Formula; Space group; Case; Method; Remark; Specific surface energy [J/m^2]; lab value
B2 TiCo; Pm-3m; (110) surface; DFT (r2SCAN); -; 2.30; -
In2SnTe; I-42d; (111) surface; DFT (r2SCAN); -; 0.46; -
(130) Cr₄N₄Na surface; I4/m; -; DFT (r2SCAN); -; 1.15; -
(210) CoHfNi₄ surface; F4̄3m; -; DFT (r2SCAN); -; 2.54; -
(021) AgBr₄F₂₄NaNb₄ surface; P1̄; -; r2SCAN+rVV10; perhaps lowered by a distortion; 0.30; -
(112̄0) MnRe₃Ti₂W₁₀ surface; R3̄m; -; DFT (r2SCAN); -; 3.26; -
(331) Ir₈Ni₈Sc₆Si₇ surface; Fm3̄m; spin-unpolarized; DFT (r2SCAN); -; 1.92; -
(100) AuLi₈ surface; I4/mmm; -; DFT (r2SCAN); -; 0.52; -
(112̄3) Al₃Nb₁₅Sn₂ surface; R3̄; -; DFT (r2SCAN); -; 2.21; -
(111) AgCs₂F₆Sc surface; Fm3̄m; -; DFT (r2SCAN); -; 0.38; -
(301) AlMnTa surface; Imma; -; DFT (r2SCAN); -; 2.61; -
(110) BiCl₈Ta surface; C2/c; -; r2SCAN+rVV10; perhaps lowered by a distortion; 0.05; -
(101̄1) ClCs₃O₃Te surface; P3m1; -; DFT (r2SCAN); -; 0.08; -
(021) LiN₄Nb₂Ta surface; Pbcn; -; DFT (r2SCAN); -; 2.41; -
(0001) alpha-Fe₂O₃ surface; -; -; DFT (r2SCAN); -; 1.33; Fe2O3 (haematite, R-3c): mean surface energy 1.357 J/m² (surface free energy in vacuo)
(101̄0) Mn₃Si surface; P6₃/mmc; -; DFT (r2SCAN); -; 1.65; -
(001) tetragonal FeO₄V₂ surface; -; -; DFT (r2SCAN); -; 1.18; -
(102) Al₂FeRh surface; P4/mmm; -; DFT (PBEsol); -; 2.31; -
(118) CrMo₃ surface; P4/nmm; -; DFT (r2SCAN); -; 2.99; -
(001) Ca₃Co₄LaN₄ surface; P4̄2m; -; DFT (r2SCAN); -; 1.35; -
(101̄) BeNa₂O₂ surface; C2/m; -; DFT (r2SCAN); -; 0.44; -
(010) ordered Rb₀.₂₅K₀.₅Li₀.₂₅Ge₀.₅Si₀.₅ surface; Pnma; -; DFT (r2SCAN); -; 0.34; -
PtSO4; P42/m; (100) surface; DFT (r2SCAN); may be polar; 0.92; -
Cs2SrCdI6; P21/c; (12-1) surface; r2SCAN+rVV10; perhaps lowered by a distortion; 0.24; -